DFT results

crystal; space group; system; theory; result
hcp Ag; P63/mmc, no. 194; (0001) biaxial strain, ε = +1.5%; PBEsol; "near-Fermi-level density of states (DOS, window half-width ≈ 0.2 eV) 0.290 states/eV per atom; average electron speed at the Fermi level 12.87 10⁵ m/s; half-trace of the in-plane stress tensor (compression negative) 2.785 GPa"
211 MAX phase Nb2AlC; -; -; LDA; near-Fermi-level density of states (DOS, window half-width ≈ 0.2 eV) 0.410 states/eV per atom